{"formula": "ZrO₂ in the antipolar Pbca structure, dual-substituted on the cation sublattice with 6.25% Si and 6.25% Ti", "case": "fully relaxed, single Zr₂₈Si₂Ti₂O₆₄ SQS", "xc": "r2SCAN+rVV10", "mean Bader charge of Si [e]": 3.28, "mean Bader charge of Zr [e]": 2.69, "mean Bader charge of Ti [e]": 2.34, "mean Bader charge of O [e]": -1.35}